Calculated properties

- MgFeBi2O6 (R3), Li_Mg, sublattice concentration 1/4: DFT (LDA) mean density of states in a window of roughly ±0.4 eV centred on E_F 0.312 states/eV per atom, near-E_F spin polarization -94.34 %, M_tot per cell 9 Bohr magnetons, largest atomic spin magnetic moment 1.860 Bohr magnetons
- niobium(II) sulfide (P-6m2), Se_S, 3.7% Se-doped: DFT-PBEsol mean density of states in a window of roughly ±0.4 eV centred on E_F 0.586 states/eV per atom